DFT results

Q: What does HSE give for Li2MgSi (space group P-43m)?
A: The formation enthalpy is -0.28 eV/atom.

Q: What does r²SCAN give for Ba2ThTiO6 (space group Fm-3m)?
A: The formation enthalpy is -3.48 eV/atom.

Task: estimate the GGA-PBE result for CsVTe2 (space group I-4m2).
Answer: maximum local moment m_max 2.00 μB, magnetization 0.15 T, modulus of the electron spin polarization P(E_F) 100 % and energetic preference for ferromagnetism over the lowest-lying alternative ordering 0.0 meV per magnetic atom

Q: What does r2SCAN+U give for Mn₃Br₅ (space group P2₁/m)?
A: The formation enthalpy is -1.11 eV/atom.